SmRu2Si2 (P4/nmm) was studied in DFT (r2SCAN), where its E_form equals -0.82 eV/atom.
the (112) IrPd2Ti2 surface (I4/mmm) was studied in DFT (r2SCAN), where its WF equals 4.03 eV.
C5Hf3Ta2 (R-3m) was studied in DFT (r2SCAN), where its net spin moment equals 0.00 μB per atom.
Within hybrid DFT (HSE06), Ba4InO12Ta2Tl (R-3) is found to have a calculated energy band gap of 4.64 eV.
SrIrSi4 (Pmma) was studied in DFT-PBEsol, where its shear modulus G equals 50 GPa and its Young modulus equals 129 GPa.
wurtzite MnO was studied in DFT (r2SCAN), where its shear modulus G equals 23 GPa and its Young modulus equals 66 GPa. When MnO (cubic, Fm-3m) is measured, the shear modulus is 66 GPa (polycrystal, 293 K) and the Young's modulus is 173 GPa (polycrystal, 293 K).
Rb8OsMo7Sb8O48 (Cm) was studied in HSEsol, where its mass density equals 5.11 g/cm3.
Mg2S3Tl2 (R-3m) was studied in DFT-PBEsol, where its bulk elastic modulus equals 29 GPa.
Within DFT (r2SCAN), Al3CoO6 (R3) is found to have a mean atomic volume of 8.5 Å^3/atom.
CNb2Se2 (R-3m) was studied in DFT (r2SCAN), where its bulk elastic modulus equals 56 GPa.
the (001) Os2Si2Zr surface (I4/mmm) was studied in DFT (r2SCAN) (remark: on (001), next to Si and Zr), where its DFT-r2SCAN reaction barrier for H2 dissociation starting from the free molecule and clean surface equals 0.03 eV, its dissociation barrier of adsorbed H2 (r2SCAN) equals 0.34 eV, its r2SCAN saddle-point energy for H2 dissociation equals 0.03 eV and its r2SCAN final-state (FS) energy of H2 split into neighbouring adsorbates equals -0.24 eV.
the (061) CoSi2Y surface (Cmcm) (treated as non-magnetic) was studied in DFT (r2SCAN), where its surface energy γ equals 1.68 J m⁻².